crystal; symmetry; system; functional; remark; formation energy [eV]
In4P3Sb; R3m; neutral Sb vacancy, 32-atom cell, from the pure elements; optB88-vdW; doubtful: it includes the strain energy of another functional's geometry; 0.97
AuC2Cr4Ga; P-6m2; neutral C vacancy, 32-atom supercell, referenced to the pure elements; DFT-PBEsol; -; 0.75
AuC2Nb4Zn; P-6m2; neutral antisite Nb on the Au sublattice, 32-atom supercell, referenced to the pure elements; DFT-PBEsol; -; 0.60
Br6Ca2Mn; -; neutral Ca vacancy in a sheet, 27-atom supercell, referenced to the pure elements; DFT-HSE06; -; 8.10
La2RhAl4Ge2; C2/m; neutral La-on-Al antisite, 36-atom cell, from the pure elements; DFT-HSE06; doubtful: it includes the strain energy of another functional's geometry; 1.82
Bi2NiO8Pt; P2/m; neutral antisite Ni on the Bi sublattice, 24-atom supercell, referenced to the pure elements; optB88-vdW; doubtful: it includes the strain energy of another functional's geometry; 1.43
CaPt5Sb; P-1; neutral antisite Ca on the Pt sublattice (12-fold site), 42-atom supercell, referenced to the pure elements; MACE-MPA-0 (machine-learned potential); -; -1.91
CoCuPt4W2; P4/mmm; neutral antisite Pt on the W sublattice (next to 4 Cu and 8 Pt), 32-atom supercell, referenced to the pure elements; DFT-r2SCAN; -; -2.08
SrPt2Cd4; P42/mnm; neutral Sr-on-Pt antisite, 28-atom cell, from the pure elements; r2SCAN+SOC; doubtful: it includes the strain energy of another functional's geometry; 2.29
ordered PdTe1.25S0.75; P3m1; neutral Te vacancy (site 2 of 5), 36-atom supercell, referenced to the pure elements; r2SCAN+rVV10; -; 0.81
HfZrMoRh; F-43m; neutral Zr vacancy, 32-atom cell, from the pure elements; DFT-r2SCAN; -; 4.97
InGa3AlN5; R3m; neutral N vacancy (site 3 of 5), 40-atom cell, from the pure elements; MACE-MPA-0 (machine-learned potential); -; 3.27